| crystal | space group | system | method | remark | result |
|---|---|---|---|---|---|
| bare iridium (111) substrate | - | band of the C-C stretch of CH bonded to two C and Co (the lower in wavenumber of 2 such; one mode per cell) at the reacting site after the step CoCp(CO)2 → Co(C5H5)(CO)* + CO*, 1.0 nm² cell | rev-vdW-DF2 | not checked against measurements; the product may have lower forms | surface-normal component of the infrared intensity per cell 0.1 km/mol |
| amorphous In-Ga oxide (In:Ga = 3:1) | - | In atom (bonded to 6 O at 2.07 to 2.41 Å), defect-free, quenched sample 8 | r2SCAN with semicore states | such values missed their lab check, which had only other elements; a learned potential made the glass; the sign means little, as η is near 1 | ¹¹⁵In C_Q 160 MHz |
| formation of rearranged Fe(OAc)$_{2}$⁻ and neutral OAc by DEA to gaseous Fe(OAc)$_{3}$ | - | - | PBE0-D3(BJ)//ωB97X-D3(BJ) | not checked against measurements | minimum energy thermochemically required for the reaction at 0 K 1.97 eV |
| alpha-quartz SiO$_{2}$ | #154 | substitutional Sn impurity at the Si site paired with a substitutional As impurity at the Si site (SnSi–AsSi), charge 0, spin 1/2, about C1 symmetry, nucleus: O with 1 As at 1.74 Å and 1 Sn at 1.93 Å, 1.74 Å from the atom with the most spin | r2SCAN on HSE06 geometries | this charge is never the stable one; in a test radical the isotropic part was over 25% off the all-electron value | isotropic ¹⁷O hyperfine constant A$_{iso}$ -14.2 MHz; anisotropic ¹⁷O hyperfine coupling constant b (A∥ = a + 2b) -5.52 MHz |
| Si | - | Sn at a substitutional site paired with Pt at a substitutional site (SnSi–PtSi), charge 0, atom: Si with 3 Si at 2.32 to 2.36 Å and 1 Pt at 2.33 Å, 2.3 Å from the defect | HSE06 ΔSCF on r2SCAN geometries | such values missed their lab check; the ground state's spin is unsure; one k-point can split like atoms by about 0.3 eV; the frozen core may make Si's shifts 10 to 20% too large | change in silicon 2p binding energy from its perfect-crystal value -0.65 eV |
| (001) slab of Hf$_{0.5}$Zr$_{0.5}$O$_{2}$ in the polar orthorhombic Pca2_1 phase between the NiO$_{2}$ faces of shorted LaNiO$_{3}$(001) electrodes | - | 8 cation planes thick, ordered alloy, cubic perovskite LaNiO3 strained to fit the film, abrupt single-domain model, polarization counted from cubic fluorite | RPBE on r2SCAN+rVV10 geometries | the same calculation in r2SCAN+rVV10 missed its lab check; the electrode is strained by up to 6.2%; an electrode reconstructed; a band edge is near the Fermi level in r2SCAN+rVV10, so carriers may spill into the film; includes any change in the interface's bonding | change in electron Schottky barrier height on polarization reversal (P away from minus toward the electrode) 0.05 eV |
| amorphous Ga-Zn oxide (Ga:Zn = 2:1) | - | Ga atom (bonded to 4 O; 3.88 Å from the defect) at interstitial H (charge +1; as a hydroxyl; nearest metals Ga at 2.3 Å, Ga at 2.6 Å, Ga at 2.7 Å, Ga at 3.1 Å and Ga at 3.3 Å) | r2SCAN | not checked against measurements; a learned potential made the glass; includes a lasting rearrangement of the glass; without the cell's charged background, about 0.2 eV higher per unit of positive charge; with the core hole its sign may differ | Ga 1s binding energy shift in the initial-state approximation, relative to the Ga mean in the pristine film 0.34 eV; change in the atom's initial-state Ga 1s binding energy on introducing the defect 0.27 eV |
| SiO$_{2}$/Al$_{0.25}$Ga$_{0.75}$N (polar faces) | - | N atom (bonded to 1 Al at 1.90 Å and 3 Ga at 1.95 to 1.97 Å; 3.9 Å from the defect's centre; 5.9 Å into the Al0.25Ga0.75N from the interface at the N face (000-1) of Al0.25Ga0.75N) at interstitial H (charge -1; 4.5 Å into the Al0.25Ga0.75N from the interface at the N face (000-1) of Al0.25Ga0.75N) in a stack | HSE06 | one small model of the interface | net charge on N from ground-state IAO population analysis -0.91 e |
| C | Fd-3m | Sr on C's site, charge +1, 3 unpaired electrons, no free-carrier scattering, 1e20 defects/cm³ | r2SCAN + T-matrix and Boltzmann transport | this method missed its lab check on dopants that give free carriers; leaves out scattering by the defect's spin or reorientation | average inverse relaxation time for phonon-defect scattering at 4 THz (mass term only) 2.5 ns⁻¹; average inverse relaxation time for phonon-defect scattering at 6 THz (mass term only) 27 ns⁻¹; average inverse relaxation time for phonon-defect scattering at 8 THz (mass term only) 380 ns⁻¹; average inverse relaxation time for phonon-defect scattering at 12 THz (mass term only) 160 ns⁻¹; average inverse relaxation time for phonon-defect scattering at 16 THz (mass term only) 67 ns⁻¹; average inverse relaxation time for phonon-defect scattering at 24 THz (mass term only) 76 ns⁻¹ |
| cubic Al$_{3}$Sc | #221 | free-standing (110) slab, 1.3 nm thick,, 9 atomic layers, both faces Al-terminated, with 4.2 O atoms/nm² adsorbed in an ordered layer on the top face, 300 K, current along [001] | RPBE on rescaled r2SCAN geometries | not checked against measurements | ballistic conductance per unit width 7.70 G₀/nm; ballistic conductance per unit area 0.453 ×10¹⁵ S/m²; ballistic conductance per area normalized to the bulk value 0.790; conductivity relative to bulk at the same constant relaxation time 0.441; ballistic conductance normalized to the clean-film value in the same crystallographic direction 0.747 |
| amorphous InGaZnO4 with 6.9 OH per nm² | - | band of the skeletal bend at OH bonded to Ga and In (mixed with the skeletal bend at C bonded to three C and N; In-O stretch of OH bonded to Ga and In; one mode per cell) at the reacting site before the step O-SiH2(NHtBu)* + H2O → O-SiH2(OH)* + tBuNH2 (earlier: SiH2(NHtBu)2 binds at O-H and loses NHtBu as tBuNH2), 1.2 nm² cell | rev-vdW-DF2 | such values missed their lab check in r2SCAN+rVV10; one small patch, and a learned potential made the glass; less sure, as it couples to atoms that were held | band position (harmonic approximation) 354 1/cm |
| orthorhombic antipolar ZrO$_{2}$ (space group No. 61, Pbca) containing yttrium on 12.5% and tungsten on 6.25% of its cation sites | - | stress-free, one quasi-random Zr26Y4W2O64 cell | r2SCAN+rVV10 | not checked against measurements | energy relative to the polar orthorhombic Pca2_1 phase -7.2 meV per formula unit |
| amorphous 2:3:1 indium-gallium-zinc oxide | - | O atom (bonded to 1 In and 3 Ga; 2.90 Å from the defect) at an O vacancy with one H 2.9 Å away (charge -1; as H on metal; the missing O was bonded to 1 In and 2 Ga; the metals nearest to the vacant site are Ga at 1.4 Å, Ga at 1.6 Å, In at 2.2 Å, Ga at 2.8 Å and Ga at 3.5 Å) | HSE06 on r2SCAN geometries | such values missed their lab check; a learned potential made the glass; metals trap two of the electrons, and in HSE06 such forms are almost never as stable as charge +1 | ¹⁷O quadrupolar coupling constant C_Q 3.45 MHz |
| an As vacancy near the interface of HfO2 on GaAs(110) | - | 0.9 Å into the GaAs from interface 1, the upper (110) face of GaAs against HfO2, at a site bonded to 3 Ga + 1 Hf | r2SCAN | one site in one model; a metastable level in HSE06; includes a wider rearrangement of the stack; the defect moves or rebonds away from this site; not converged with the cell's size; the same calculation in HSE06 missed its lab check | ε(-1/-2) − E$_{VBM}$, GaAs 0.81 eV |
| reaction Ru(hfac)2(CO)2* → Ru(hfac)(CO)2* + hfac* on Ru(0001) precovered with 0.6 hfac per nm² | - | 1.59 nm² cell, hfac: hexafluoroacetylacetonate | harmonic transition-state theory on r2SCAN+rVV10//rev-vdW-DF2 | the same calculation in rev-vdW-DF2 missed its lab check on clean surfaces' barriers; any barrier to entering the layer is left out; DFT didn't follow the whole path; may be too fast, as any rise to the separated fragments isn't counted | log₁₀ of the reaction probability per gas-surface collision at 300 °C, without blocking by the layer 0.0 |
| reaction of the OH⁻ anion with SiH(GeH$_{3}$)(SiH$_{3}$)–GeH$_{3}$ (model compound for SiGe) that cleaves the Si–Ge linkage in water | - | 3 further explicit waters, etchant at 1 mol/L, associative path | ωB97M-V/SMD//B3LYP-D4 | this method missed its lab check; the change with temperature is unreliable; ωB97M-V's barriers for Ge and SiGe are far above those from measured etch rates | Gibbs free energy barrier at 80 °C (largest rise from the reactants or any preceding minimum) 62.5 kJ/mol; log10 k (Eyring, per bond, k in s⁻¹, 80 °C, 1 M etchant) 3.6 |
| amorphous In-Ga-O with In:Ga = 1:5 | - | Ga atom (bonded to 5 O at 1.82 to 2.13 Å), defect-free, quenched sample 5 | r2SCAN with semicore states | such values missed their lab check; a learned potential made the glass | quadrupole interaction constant C_Q of the ⁷¹Ga nucleus -22.2 MHz |
| surface reaction Co(CO)$_{4}$(a) → Co(CO)$_{3}$(a) + CO(a) on Si-terminated CoSi$_{2}$(111) with I preadsorbed at 5.4 atoms nm⁻² | - | 1.12 nm² cell | harmonic transition-state theory on rev-vdW-DF2 | this method missed its lab check on clean surfaces' barriers; the barrier may be too high, as the path starts above the reactants' lowest state; may be too fast, as any rise to the separated fragments isn't counted | lg(k$_{fwd}$/s⁻¹) at 200 °C 8.0; lg(k$_{fwd}$/s⁻¹) at 300 °C 8.7; lg(k$_{fwd}$/s⁻¹) at 400 °C 9.2; log₁₀ of the reaction probability per gas-surface collision at 300 °C, without blocking by the layer -0.5 |
| fluorinated β-Ga2O3(010), with 11.6 F per nm² | - | reaction Ga* + 3 F* + 3 Hdmae(g) → Ga vacancy + Ga(dmae)3(g) + 3 HF(g) (dmae = 2-dimethylaminoethoxide) at a top Ga atom (originally bonded to 3 F and 2 O), 1.37 nm² cell | rev-vdW-DF2//r2SCAN+rVV10 | r2SCAN+rVV10 missed its lab check on which materials etch; the surface is metastable, as it has a lower form | overall reaction energy, normalised to the number of atoms removed 3.37 eV |
| sixth transition state in the aqueous cleavage of the Si-N bond of SiF3-NHSiF3 (a cluster model of silicon nitride) by water (helped by H3PO4) | - | 3 further explicit waters, etchant at 1 mol/L, associative path; at this point: Si-N breaks | ωB97M-V/SMD//B3LYP-D4 | - | Si–N(leaving group) Wiberg bond index 0.24; IAO charge on the central Si atom 2.05 e; q$_{IAO}$(leaving N) -1.02 e |
| bare aluminum (111) substrate | - | band of the symmetric Al-Si stretch of Si bonded to three Al and two C (mixed with the motion of the slab's own bonds; one mode per cell) at the reacting site after the step SiMe3* → SiMe2* + Me* (earlier: SiMe3(NMe2) dissociates at its bond to NMe2), 1.1 nm² cell | rev-vdW-DF2 | not checked against measurements; the product may have lower forms | surface-normal component of the infrared intensity per cell 0.1 km/mol |
| the reaction AlH3Br* → AlH2Br* + H* on Al-terminated D023-ZrAl3(110) | - | - | rev-vdW-DF2 | - | Al-H bond length in the transition state (breaking bond) 2.56 Å; modulus of the imaginary harmonic frequency of the transition structure on a rigid slab 139 1/cm; transition-state net Bader charge of the adsorbate -1.88 e; ZPE correction to the forward barrier -0.03 eV |
| [Pb(C$_{2}$O$_{4}$)$_{2}$(H$_{2}$O)]²⁻ anion in water | - | square pyramidal, singlet, ligand bound by 4 carboxyl O; ligand, in any protonation state: oxalate | B3LYP-D4/C-PCM with 12 explicit outer waters | - | average Pb–O bond distance for coordinated carboxy groups 2.510 Å; mean Pb–O(H2O) bond length 2.647 Å; number of H-bonds donated to outer-shell waters 2; count of accepted hydrogen bonds from outer-sphere water 9 |
| θ-Al$_{2}$O$_{3}$ | #12 | O monovacancy paired with a substitutional Si impurity at the Al site (VO–SiAl), charge 0, at a 3-fold site of O, C1 symmetry, atom: the defect's Si, with 3 O and 1 Al as neighbours | HSE06 at r2SCAN's lattice | - | Einstein frequency along the stiffest axis (all other atoms fixed) 542 1/cm |
| bare rutile SnO$_{2}$(110) | - | band of the skeletal bend at Sn bonded to six O (mixed with the Hf-O stretch of O bonded to Hf and three Sn; skeletal bend at Hf bonded to three Cl and three O; one mode per cell) at the reacting site after the step HfCl4 → HfCl3* + Cl*, 1.3 nm² cell | PBEsol | not checked against measurements; the product may have lower forms; less sure, as it couples to atoms that were held; rough, from few k-points | IR band intensity per simulation cell (sum over both field directions parallel to the surface) 140 km/mol |
| P on Si's site with added H near the interface of nitrided SiO2 on the polar faces of 4H-SiC | - | 5.8 Å into the 4H-SiC from interface 1, the Si face, (0001), of 4H-SiC against nitrided SiO2 | HISS | one site in one model; a metastable level in HSE06; the same calculation in HSE06 missed its lab check | E(+1/0) − E$_{V}$ in terms of the 4H-SiC valence band edge 1.51 eV |
| shorted MIM capacitor with a wurtzite Al$_{0.67}$Sc$_{0.33}$N(0001) dielectric and W(110) electrodes | - | 10 cation planes thick, ordered alloy with zigzag chains of the rarer cation, bcc W strained to fit the film, abrupt single-domain model | PBEsol on r2SCAN+rVV10 geometries | the same calculation in HSE06 missed its lab check | Φ$_{n}$ (P pointing away from the interface) 0.75 eV; electron injection barrier at the electrode to which the polarization points 1.22 eV; E$_{F}$ − E$_{V}$ at the interface that the polarisation points away from 2.10 eV; Φ$_{p}$ (P pointing toward the interface) 1.63 eV |
| 4H-SiC | #186 | substitutional P impurity at the C site paired with a substitutional Mg impurity at the Si site (PC–MgSi), in its lowest form at each charge | DD-r2SCAN | not checked against measurements | lowest of the three principal elastic dipole components, charge -1, Fermi level pinned to the VBM (positive = lattice dilation) 21.9 eV; intermediate principal component of the defect elastic dipole in charge state -1, Fermi energy at the valence-band maximum, positive for a defect that expands the host 28.9 eV; P$_{1}$ in the -1 charge state for E$_{F}$ = E$_{v}$ (elastic dipole principal values ordered P$_{1}$ ≥ P$_{2}$ ≥ P$_{3}$, positive for dilatation of the crystal) 28.9 eV |
| gas-phase dissociative ionization e⁻ + La(iPrCp) → La⁺ + iPrCp + 2 e⁻ | - | - | CCSD(T)//ωB97X-D3(BJ) | not checked against measurements; a ground state's spin is unsure; an atom's spin-orbit lowering may be too small | minimum energy thermochemically required for the reaction at 0 K 9.74 eV |
| gaseous WCl5(SMe2) | - | name: pentachloro(dimethyl sulfide)tungsten | G0W0@ωB97X-D3(BJ)//ωB97X-D3(BJ) | not checked against measurements | binding energy of occupied level 7 counted down from the HOMO, degenerate levels counted once 12.6 eV; binding energy of occupied level 8 counted down from the HOMO, degenerate levels counted once 12.9 eV; binding energy of occupied level 9 counted down from the HOMO, degenerate levels counted once 13.5 eV; binding energy of occupied level 10 counted down from the HOMO, degenerate levels counted once 13.6 eV; binding energy of occupied level 11 counted down from the HOMO, degenerate levels counted once 13.9 eV; binding energy of occupied level 12 counted down from the HOMO, degenerate levels counted once 13.9 eV |
| amorphous In-Ga-Zn oxide (In:Ga:Zn = 3:2:1) | - | O atom (bonded to 2 In and 1 Ga; 2.71 Å from the defect) at an O vacancy (charge +2; the missing O was bonded to 4 In; nearest metals In at 2.4 Å, In at 2.4 Å, In at 2.6 Å, In at 2.7 Å and Ga at 3.3 Å) | LAK on r2SCAN geometries | such values missed their lab check; a learned potential made the glass; includes a lasting rearrangement of the glass | ¹⁷O quadrupolar coupling constant C_Q 5.25 MHz |
| baddeleyite (ZrO$_{2}$) | - | substitutional Ti impurity at the Zr site paired with a substitutional C impurity at the O site (TiZr–CO), charge +1, spin 1/2, on the O site with 3 Zr at a mean 2.09 Å, about C1 symmetry, nucleus: O with 2 Zr at 2.01 to 2.03 Å and 1 Ti at 2.28 Å, 2.61 Å from the atom with the most spin | r2SCAN on HSE06 geometries | this charge is never the stable one | ¹⁷O NQCC -0.46 MHz; Voronoi spin population of the atom 0.037 electrons |